DFT results

With PBEsol, we obtain for Rh4SbAs [R-3m] a density of states within about 0.4 eV of the Fermi energy of 0.414 states/eV per atom.
With PBEsol, we obtain for neutral interstitial N (N_i) in trigonal In2NP [No. 156] (36-atom supercell) a density of states within about 0.4 eV of the Fermi energy of 0.229 states/eV per atom.
With PBEsol, we obtain for a neutral Be antisite on the Au site (Be_Au) in FeSi-type AuBe (32-atom supercell) (remark: doubtful: the average over energy may be far from the value at the Fermi level itself, and can even change the other way) a density of states within about 0.4 eV of the Fermi energy of 0.172 states/eV per atom.
With r2SCAN+D3(BJ), we obtain for Sc substituting for Y (Sc_Y) in monoclinic YCI [No. 12] (25% Sc doping) a density of states within about 0.4 eV of the Fermi energy of 0.256 states/eV per atom.